Relaxed structures from a DFT study of Si on Al's site in InAl3P4 (P-43m)

They can include metastable forms and reference structures, such as a clean host or a free molecule. Learned potentials proposed many of the starting structures, and made any amorphous part.

A periodic cell (Al17In6P24Si, charge +1), relaxed in r2SCAN:
48
Lattice="-5.5794 -5.5794 5.5794 -5.5794 5.5794 5.5794 -5.5794 0 -11.1589" pbc="T T T"
P -6.974 1.504 -7.073
Al -8.387 -2.75 -5.581
In -11.137 0.001 -5.588
In -5.551 0.004 -5.575
Al -8.355 2.829 -5.577
P -9.768 -4.076 -4.087
P -12.548 -1.496 -4.08
P -7.034 -1.447 -4.136
P -9.694 1.465 -4.142
Si -11.16 -2.79 -2.788
Al -13.937 -0.006 -2.759
Al -8.383 -0.005 -2.819
Al -2.791 -0.002 -2.79
Al -11.16 2.791 -2.79
Al -5.595 2.789 -2.762
P -7.032 -4.117 -1.459
P -9.771 -1.495 -1.499
P -4.12 -1.461 -1.46
P -7.057 1.429 -1.452
P -15.287 -1.447 -1.443
P -12.628 1.466 -1.437
P -9.706 4.112 -1.448
Al -8.385 -2.818 -0.007
In -11.184 0.001 0.007
In -5.575 -0.007 -0.004
In -0.032 0.004 -0.007
Al -8.367 2.778 0.008
P -7.047 -1.465 1.431
P -9.7 1.434 1.45
P -9.715 -4.113 1.473
P -12.631 -1.433 1.481
P -4.129 1.463 1.458
P -7.04 4.117 1.462
Al -5.566 -2.79 2.761
Al -13.97 0.015 2.828
Al -8.371 -0.022 2.789
Al -2.772 0.015 2.752
Al -11.15 2.787 2.779
Al -5.59 2.785 2.803
P -7.027 -4.112 4.105
P -9.695 -1.464 4.148
P -4.111 -1.433 4.098
P -7.043 1.434 4.131
Al -8.357 -2.818 5.585
In -11.167 -0.008 5.584
Al -8.374 2.779 5.573
P -9.683 1.429 7.032
P -7.034 4.113 7.029

A periodic cell (Al17In6P24Si, charge -1), relaxed in r2SCAN with forces of up to 0.12 eV/Å left:
48
Lattice="-5.5794 -5.5794 5.5794 -5.5794 5.5794 5.5794 -5.5794 0 -11.1589" pbc="T T T"
P -6.984 1.492 -7.06
Al -8.377 -2.752 -5.62
In -5.596 -0.031 -5.558
Al -8.354 2.826 -5.605
P -9.681 -4.117 -4.175
P -9.698 1.456 -4.182
P -12.609 -1.508 -4.056
P -7.053 -1.485 -4.105
Al -8.38 0.023 -2.826
Al -2.784 0.024 -2.781
Al -11.146 2.763 -2.803
Al -5.588 2.793 -2.79
Si -10.393 -3.499 -2.096
P -6.996 -4.12 -1.452
P -9.69 -1.419 -1.45
P -4.119 -1.44 -1.461
P -7.039 1.449 -1.466
P -12.64 1.455 -1.476
P -9.719 4.083 -1.444
Al -8.408 -2.838 -0.035
In -11.222 -0.007 -0.002
In -5.598 -0.011 0.006
In -0.038 0.014 -0.007
Al -8.371 2.773 -0.002
P -7.057 -1.471 1.447
P -9.717 1.44 1.437
P -4.138 1.469 1.432
P -9.726 -4.135 1.478
P -1.461 -1.453 1.458
P -12.645 -1.447 1.489
P -7.04 4.126 1.461
Al -5.578 -2.758 2.79
Al -8.373 0.001 2.779
Al -2.778 0.045 2.766
Al -14.001 0.051 2.85
Al -11.143 2.782 2.792
Al -5.579 2.789 2.799
P -7.046 -4.085 4.13
P -9.712 -1.445 4.111
P -4.125 -1.396 4.109
P -7.047 1.458 4.119
Al -8.357 -2.708 5.612
In -5.669 -0.054 5.627
In -11.149 -0.004 5.585
Al -8.377 2.796 5.57
P -9.72 1.481 7.027
Al -8.366 -0.018 8.295
P -9.718 -1.423 9.698

A periodic cell (Al35In12P48Si, charge +1), relaxed in r2SCAN:
96
Lattice="5.5794 11.1589 5.5794 5.5794 5.5794 -11.1589 -5.5794 11.1589 -5.5794" pbc="T T T"
P 1.394 18.24 -15.238
Al 2.779 16.739 -13.914
P 1.452 15.27 -12.609
P 4.102 23.757 -12.62
In -0.005 11.166 -11.159
In 0.031 16.742 -11.151
Al 2.78 19.5 -11.159
Al 2.796 13.943 -11.148
P 4.196 9.669 -9.663
P 1.47 12.598 -9.692
P 7.037 12.631 -9.697
P -1.447 15.291 -9.718
P 4.124 15.29 -9.705
P 1.459 18.198 -9.685
P 4.114 20.861 -9.723
Al -0.007 8.376 -8.368
Si 5.581 8.37 -8.366
Al 0.001 13.948 -8.36
Al 5.581 13.966 -8.367
Al 2.795 16.733 -8.357
Al 0.003 19.533 -8.354
Al 5.581 19.53 -8.369
Al 2.792 22.307 -8.369
Al 5.581 25.094 -8.371
Al 2.801 11.156 -8.336
P 4.186 7.083 -7.078
P 6.965 9.667 -7.072
P 1.452 9.708 -7.032
P -1.482 12.623 -7.023
P 4.12 12.635 -7.038
P 1.451 15.287 -7.026
P 7.037 15.29 -7.03
P 4.117 18.208 -7.036
P 1.457 20.866 -7.028
P 7.047 20.863 -7.016
P 4.116 23.776 -7.042
Al 2.792 2.793 -5.584
Al -2.792 8.374 -5.576
Al 2.802 8.407 -5.579
In -0.001 11.176 -5.574
In 5.553 11.182 -5.571
Al 8.364 13.943 -5.586
Al -2.8 13.985 -5.576
Al 2.789 13.962 -5.569
In 11.128 16.746 -5.587
In 0.001 16.756 -5.577
In 5.577 16.751 -5.586
Al 2.786 19.532 -5.571
Al 8.38 19.504 -5.576
P 1.473 7.044 -4.144
P -1.472 9.726 -4.123
P 4.133 9.71 -4.115
P 1.462 12.62 -4.119
P 7.045 12.608 -4.127
P -1.452 15.285 -4.123
P 4.136 15.292 -4.125
P 9.709 15.272 -4.13
P 1.458 18.2 -4.11
P 7.039 18.204 -4.118
P 4.125 20.869 -4.123
Al 2.797 5.585 -2.798
Al 0.005 8.38 -2.797
Al 2.792 11.167 -2.783
Al 0.008 13.953 -2.788
Al 5.593 13.959 -2.794
Al 2.792 16.736 -2.788
Al 8.385 16.742 -2.825
Al -0.012 19.526 -2.786
Al 2.783 22.314 -2.787
P 1.452 4.132 -1.466
P -1.458 7.035 -1.459
P 4.116 7.042 -1.459
P 1.455 9.711 -1.455
P -1.46 12.624 -1.462
P 4.131 12.628 -1.463
P 1.456 15.287 -1.453
P 7.059 15.308 -1.461
P 4.117 18.205 -1.46
P 1.443 20.872 -1.44
In 0.027 5.601 -0.008
Al 2.793 8.38 -0.002
In 0.003 11.168 0.004
In 5.58 11.169 0
Al 2.795 13.953 -0.004
In 0.004 16.744 -0.002
In 5.578 16.748 -0.01
P 4.129 15.289 1.448
P 4.126 9.709 1.454
P 1.461 12.626 1.456
P 7.044 12.62 1.456
P 1.464 18.194 1.459
Al 2.779 5.574 2.762
Al 2.784 11.156 2.782
Al 5.583 13.954 2.774
Al 2.792 16.731 2.789
P 4.12 12.626 4.105

A periodic cell (Al35In12P48Si, charge -1), relaxed in r2SCAN:
96
Lattice="5.5794 11.1589 5.5794 5.5794 5.5794 -11.1589 -5.5794 11.1589 -5.5794" pbc="T T T"
Al 2.785 11.166 -13.95
Al 2.752 16.774 -13.891
Si 0.77 18.805 -13.234
P 1.431 15.259 -12.6
In 5.543 5.622 -11.158
In -0.003 11.178 -11.169
Al 2.785 13.938 -11.171
Al 2.755 19.474 -11.192
In 5.555 22.308 -11.152
Al 2.808 8.464 -11.11
In 5.47 11.103 -11.087
In -0.018 16.702 -11.118
P 1.441 12.633 -9.706
P -1.492 15.257 -9.66
P 4.123 15.288 -9.713
P 1.443 18.178 -9.669
P 7.038 18.203 -9.698
P 4.104 20.833 -9.713
P 4.148 9.622 -9.611
Al 2.798 11.114 -8.454
Al 2.812 5.61 -8.385
Al 0.011 8.375 -8.361
Al -2.795 11.162 -8.369
Al -0.01 13.935 -8.359
Al 5.577 13.944 -8.376
Al 2.786 16.73 -8.359
Al 8.368 16.75 -8.358
Al 0.001 19.524 -8.362
Al 5.576 19.544 -8.371
Al 2.79 22.302 -8.381
Al 5.577 25.1 -8.368
P 4.092 12.613 -7.077
P 4.169 7.056 -7.047
P 1.444 9.732 -7.036
P 7.061 9.732 -7.038
P -1.466 12.614 -7.027
P 1.444 15.282 -7.029
P 7.027 15.288 -7.035
P 4.121 18.202 -7.041
P 9.668 18.234 -7.029
P 1.448 20.868 -7.031
P 7.022 20.876 -7.044
P 4.096 23.784 -7.047
In 0.002 5.599 -5.59
Al -2.791 8.387 -5.562
Al 2.802 8.396 -5.614
In -0.02 11.151 -5.56
In 5.544 11.169 -5.617
Al 2.794 13.942 -5.595
Al 8.365 13.95 -5.588
Al -2.798 13.994 -5.611
In 0 16.757 -5.581
In 5.587 16.759 -5.574
Al 2.794 19.538 -5.58
P -4.087 12.626 -4.158
P 1.477 7.05 -4.148
P -1.468 9.707 -4.09
P 4.133 9.705 -4.131
P 1.467 12.619 -4.133
P 7.033 12.604 -4.14
P -1.448 15.288 -4.131
P 4.125 15.286 -4.133
P 9.703 15.284 -4.129
P 1.462 18.21 -4.117
P 7.042 18.213 -4.128
P 4.128 20.867 -4.121
Al -0.004 2.801 -2.775
Al 2.763 5.585 -2.783
Al 0.004 8.362 -2.8
Al 2.796 11.163 -2.798
Al 0.021 13.951 -2.796
Al 5.59 13.957 -2.8
Al 2.792 16.742 -2.789
Al 0 19.541 -2.782
P -1.452 7.039 -1.468
P 4.11 7.043 -1.462
P 1.464 9.706 -1.47
P -1.413 12.628 -1.466
P 4.124 12.63 -1.463
P 1.456 15.295 -1.455
P 7.047 15.304 -1.466
P -1.465 18.195 -1.469
P 4.109 18.214 -1.461
P 1.418 4.168 -1.444
P 1.444 20.884 -1.438
Al 2.775 8.368 -0.003
In 0.014 11.16 -0.005
In 5.569 11.164 0.004
Al 2.79 13.958 0.002
Al 8.355 13.953 0.006
P 1.434 7.038 1.429
P 4.132 15.295 1.447
P 1.445 18.193 1.446
P 4.112 9.705 1.458
P 7.022 12.619 1.461
Al 2.781 5.598 2.748

A periodic cell (Al17In6P24Si, charge +1), relaxed in HSE06:
48
Lattice="-5.5794 -5.5794 5.5794 -5.5794 5.5794 5.5794 -5.5794 0 -11.1589" pbc="T T T"
P -6.971 1.5 -7.067
Al -8.387 -2.75 -5.58
In -11.136 -0.002 -5.59
In -5.55 0.001 -5.577
Al -8.355 2.829 -5.576
P -9.773 -4.08 -4.09
P -12.546 -1.491 -4.082
P -7.031 -1.442 -4.138
P -9.698 1.461 -4.145
Si -11.162 -2.79 -2.788
Al -13.938 -0.004 -2.759
Al -8.383 -0.003 -2.819
Al -2.791 0 -2.789
Al -11.161 2.791 -2.79
Al -5.596 2.789 -2.762
P -7.029 -4.12 -1.454
P -9.772 -1.494 -1.498
P -4.121 -1.459 -1.459
P -15.288 -1.445 -1.442
P -7.055 1.426 -1.447
P -12.625 1.463 -1.432
P -9.707 4.113 -1.448
Al -8.385 -2.817 -0.006
In -11.182 -0.002 0.005
In -5.573 -0.01 -0.006
In -0.031 0.002 -0.009
Al -8.367 2.778 0.009
P -7.045 -1.459 1.429
P -9.704 1.431 1.446
P -9.719 -4.116 1.47
P -12.628 -1.428 1.479
P -4.133 1.459 1.455
P -7.038 4.122 1.46
Al -5.567 -2.79 2.761
Al -13.971 0.017 2.828
Al -8.371 -0.02 2.79
Al -2.772 0.017 2.752
Al -11.151 2.787 2.779
Al -5.591 2.785 2.803
P -7.024 -4.115 4.11
P -9.696 -1.463 4.149
P -4.112 -1.432 4.099
P -7.04 1.43 4.136
Al -8.357 -2.817 5.586
In -11.165 -0.011 5.582
Al -8.374 2.779 5.574
P -9.687 1.425 7.029
P -7.032 4.118 7.027

A periodic cell (Al17In6P24Si, charge -1), relaxed in HSE06:
48
Lattice="-5.5794 -5.5794 5.5794 -5.5794 5.5794 5.5794 -5.5794 0 -11.1589" pbc="T T T"
P -7.035 -1.456 -9.697
P -6.987 1.487 -7.061
Al -8.375 -2.752 -5.621
In -5.597 -0.028 -5.559
Al -8.358 2.824 -5.609
P -9.687 -4.113 -4.174
P -9.707 1.451 -4.189
P -7.053 -1.488 -4.104
P -12.586 -1.526 -4.037
Al -8.382 0.023 -2.83
Al -2.78 0.025 -2.778
Al -11.146 2.758 -2.8
Al -5.59 2.789 -2.796
Si -10.395 -3.506 -2.088
P -6.999 -4.12 -1.45
P -9.698 -1.42 -1.454
P -4.121 -1.439 -1.458
P -12.646 1.449 -1.482
P -7.035 1.442 -1.464
P -9.721 4.092 -1.447
Al -8.408 -2.831 -0.034
In -11.226 -0.008 -0.005
In -5.592 -0.009 0.014
In -0.038 0.013 -0.009
Al -8.373 2.772 -0.008
P -9.717 1.436 1.432
P -4.13 1.48 1.433
P -9.724 -4.138 1.473
P -12.646 -1.454 1.484
P -7.058 -1.467 1.451
P -7.042 4.128 1.454
Al -5.581 -2.753 2.794
Al -8.374 0.003 2.783
Al -2.781 0.042 2.764
Al -13.998 0.053 2.842
Al -11.143 2.779 2.791
Al -5.581 2.796 2.796
P -7.049 -4.078 4.138
P -9.716 -1.451 4.108
P -4.131 -1.39 4.117
P -7.041 1.461 4.12
Al -8.347 -2.69 5.621
In -5.68 -0.058 5.632
In -11.143 -0.002 5.585
Al -8.375 2.795 5.572
P -9.721 1.487 7.034
Al -8.356 -0.025 8.277
P -9.713 -1.417 9.691

A periodic cell (Al17In6P24Si, net moment 1 μB), relaxed in HSE06:
48
Lattice="-5.5794 -5.5794 5.5794 -5.5794 5.5794 5.5794 -5.5794 0 -11.1589" pbc="T T T"
P -6.972 1.503 -7.073
P -9.713 4.131 -7.023
Al -8.39 -2.746 -5.573
In -11.13 -0.019 -5.583
In -5.559 -0.005 -5.589
Al -8.35 2.834 -5.584
P -9.697 1.468 -4.15
P -9.769 -4.081 -4.089
P -12.563 -1.482 -4.078
P -7.028 -1.443 -4.136
Si -11.16 -2.76 -2.79
Al -8.386 -0.007 -2.827
Al -2.791 0.01 -2.791
Al -11.16 2.805 -2.79
Al -5.587 2.779 -2.76
Al -13.936 -0.006 -2.749
P -7.034 -4.125 -1.458
P -9.757 -1.485 -1.497
P -4.123 -1.458 -1.461
P -7.06 1.43 -1.451
P -12.623 1.47 -1.43
P -9.698 4.113 -1.449
Al -8.38 -2.818 -0.006
In -11.191 -0.019 -0.001
In -5.572 0.005 -0.011
In -0.024 -0.005 0
Al -8.363 2.776 0.014
P -7.042 -1.452 1.428
P -9.712 1.429 1.439
P -9.72 -4.121 1.461
P -12.623 -1.441 1.485
P -4.131 1.453 1.464
P -7.033 4.126 1.457
Al -5.578 -2.8 2.761
Al -13.972 0.009 2.811
Al -8.37 -0.003 2.788
Al -2.769 0.01 2.77
Al -11.151 2.779 2.78
Al -5.594 2.778 2.801
P -7.027 -4.119 4.12
P -9.692 -1.458 4.147
P -4.116 -1.445 4.096
P -7.035 1.429 4.145
Al -8.362 -2.82 5.592
In -11.161 0.004 5.58
Al -8.379 2.775 5.572
P -9.687 1.43 7.035
P -7.04 4.117 7.028

A periodic cell (Al17In6P24Si, charge +1), relaxed in DD-RSH-CAM:
48
Lattice="-5.5794 -5.5794 5.5794 -5.5794 5.5794 5.5794 -5.5794 0 -11.1589" pbc="T T T"
P -6.974 1.504 -7.073
Al -8.387 -2.75 -5.581
In -11.137 0.001 -5.588
In -5.551 0.004 -5.575
Al -8.355 2.829 -5.577
P -9.768 -4.076 -4.087
P -12.548 -1.496 -4.08
P -7.034 -1.447 -4.136
P -9.694 1.465 -4.142
Si -11.16 -2.79 -2.788
Al -13.937 -0.006 -2.759
Al -8.383 -0.005 -2.819
Al -2.791 -0.002 -2.79
Al -11.16 2.791 -2.79
Al -5.595 2.789 -2.762
P -7.032 -4.117 -1.459
P -9.771 -1.495 -1.499
P -4.12 -1.461 -1.46
P -7.057 1.429 -1.452
P -15.287 -1.447 -1.443
P -12.628 1.466 -1.437
P -9.706 4.112 -1.448
Al -8.385 -2.818 -0.007
In -11.184 0.001 0.007
In -5.575 -0.007 -0.004
In -0.032 0.004 -0.007
Al -8.367 2.778 0.008
P -7.047 -1.465 1.431
P -9.7 1.434 1.45
P -9.715 -4.113 1.473
P -12.631 -1.433 1.481
P -4.129 1.463 1.458
P -7.04 4.117 1.462
Al -5.566 -2.79 2.761
Al -13.97 0.015 2.828
Al -8.371 -0.022 2.789
Al -2.772 0.015 2.752
Al -11.15 2.787 2.779
Al -5.59 2.785 2.803
P -7.027 -4.112 4.105
P -9.695 -1.464 4.148
P -4.111 -1.433 4.098
P -7.043 1.434 4.131
Al -8.357 -2.818 5.585
In -11.167 -0.008 5.584
Al -8.374 2.779 5.573
P -9.683 1.429 7.032
P -7.034 4.113 7.029

A periodic cell (Al17In6P24Si, charge -1), relaxed in DD-RSH-CAM:
48
Lattice="-5.5794 -5.5794 5.5794 -5.5794 5.5794 5.5794 -5.5794 0 -11.1589" pbc="T T T"
P -7.037 -1.459 -9.694
P -6.991 1.492 -7.067
Al -8.374 -2.751 -5.622
In -5.598 -0.025 -5.563
Al -8.359 2.824 -5.609
P -9.684 -4.111 -4.172
P -9.705 1.452 -4.188
P -7.054 -1.488 -4.103
P -12.585 -1.534 -4.028
Al -8.381 0.023 -2.831
Al -2.78 0.025 -2.777
Al -11.145 2.757 -2.8
Al -5.589 2.789 -2.795
Si -10.397 -3.504 -2.09
P -7.004 -4.117 -1.453
P -9.694 -1.422 -1.456
P -4.118 -1.442 -1.461
P -7.037 1.444 -1.466
P -12.648 1.451 -1.485
P -9.718 4.09 -1.45
Al -8.408 -2.83 -0.032
In -11.226 -0.008 -0.005
In -5.591 -0.009 0.014
In -0.04 0.013 -0.008
Al -8.373 2.772 -0.008
P -9.716 1.438 1.434
P -4.128 1.483 1.435
P -9.721 -4.136 1.475
P -12.648 -1.458 1.485
P -7.06 -1.468 1.454
P -7.045 4.126 1.456
Al -5.581 -2.753 2.795
Al -8.374 0.003 2.784
Al -2.782 0.042 2.764
Al -13.997 0.05 2.84
Al -11.144 2.78 2.791
Al -5.581 2.796 2.797
P -7.051 -4.075 4.137
P -9.713 -1.453 4.107
P -4.129 -1.392 4.116
P -7.042 1.462 4.119
Al -8.347 -2.689 5.622
In -5.682 -0.06 5.634
In -11.144 -0.002 5.585
Al -8.375 2.796 5.572
P -9.719 1.489 7.036
Al -8.357 -0.026 8.276
P -9.711 -1.418 9.689

A periodic cell (Al17In6P24Si, net moment 1 μB), relaxed in DD-RSH-CAM:
48
Lattice="-5.5794 -5.5794 5.5794 -5.5794 5.5794 5.5794 -5.5794 0 -11.1589" pbc="T T T"
P -6.975 1.506 -7.079
P -9.712 4.129 -7.024
Al -8.39 -2.747 -5.574
In -11.131 -0.016 -5.581
In -5.561 -0.002 -5.587
Al -8.35 2.834 -5.586
P -9.764 -4.078 -4.085
P -12.566 -1.487 -4.076
P -7.03 -1.448 -4.134
P -9.693 1.472 -4.147
Si -11.159 -2.76 -2.79
Al -8.386 -0.009 -2.828
Al -2.791 0.008 -2.791
Al -11.159 2.805 -2.79
Al -5.586 2.779 -2.76
Al -13.936 -0.008 -2.749
P -7.037 -4.122 -1.464
P -9.756 -1.487 -1.498
P -4.122 -1.46 -1.462
P -7.063 1.433 -1.456
P -12.626 1.474 -1.435
P -9.698 4.112 -1.45
Al -8.38 -2.819 -0.007
In -11.193 -0.016 0.001
In -5.573 0.008 -0.008
In -0.025 -0.002 0.002
Al -8.363 2.775 0.013
P -7.045 -1.457 1.43
P -9.708 1.433 1.443
P -9.716 -4.118 1.465
P -12.625 -1.447 1.487
P -4.127 1.457 1.467
P -7.035 4.121 1.459
Al -5.577 -2.8 2.761
Al -13.971 0.007 2.811
Al -8.37 -0.005 2.788
Al -2.769 0.007 2.769
Al -11.15 2.78 2.78
Al -5.593 2.778 2.801
P -7.03 -4.116 4.115
P -9.691 -1.459 4.146
P -4.116 -1.447 4.095
P -7.037 1.432 4.139
Al -8.362 -2.82 5.59
In -11.162 0.007 5.582
Al -8.379 2.774 5.571
P -9.682 1.433 7.039
P -7.042 4.112 7.03
